{"compound": "monoclinic Ga₂O₃", "system": "Be–F complex (BeGa–FO), charge +1, spin 1/2, on the Ga site with 4 O at a mean 1.84 Å and the O site with 3 Ga at a mean 1.91 Å, about C1 symmetry, nucleus: F with 1 Be at 1.71 Å, part of the defect, 2.63 Å from the atom with the most spin", "method": "PBEsol on HSE06 geometries", "remark": "in a test radical the isotropic part was over 25% off the all-electron value", "isotropic part of the fluorine-19 hyperfine coupling [MHz]": 1.15, "axial component b of the fluorine-19 hyperfine interaction (A∥ = a_iso + 2b) [MHz]": 16.1}